beta-germanium telluride by DFT-PBE -> effective mass of electrons 0.05 m0
copper aluminum gallium oxide (Cu₂AlGaO₄) (P3̄m1) by BLYP -> stiffness matrix element C33 461.6 GPa, stiffness matrix element C44 32.51 GPa, Poisson's ratio (Hill) 0.309, longitudinal wave velocity of the polycrystalline aggregate 6.597 km s⁻¹, vt (polycrystal) 3.465 km s⁻¹, θD from the mean sound velocity 514.7 K
ordered Ga₀.₆Al₀.₄Sb (R3m) by PET-OMAD-S (machine-learned potential) -> average volume per atom 28.8 Å3/atom
V3MoO6 (R3), +0.8% biaxial strain in the (0001) plane by DFT-PBEsol -> near-Fermi-level density of states (DOS, window half-width ≈ 0.2 eV) 0.354 states/eV per atom, spin polarization near EF 48.28 %, largest atomic spin magnetic moment 1.231 μB, strain energy per atom 1.015 meV atom⁻¹, average in-plane stress (tensile positive) 2.206 GPa